Computed values

crystal & symmetry & system & method & remark & energy change ΔE on forming the pair from isolated defects [eV] \\
\hline
Zn8CdSe9 & P1, #1 & dopants on mutually distant sites & HSEsol & doubtful: it includes the strain energy of another functional's geometry & -0.013 \\
Mg4MnNi7 & P2/m, #10 & dopants on mutually distant sites & DFT-LDA & doubtful: it includes the strain energy of another functional's geometry & 0.004 \\